Computed values

According to LC-ωPBE, BeZnSi₂SbP₃ (space group P1, triclinic) has an E_mix (ref. BeZnSi₂P₄ and BeZnSi₂Sb₄, both I4̄) of 51.81 meV atom⁻¹.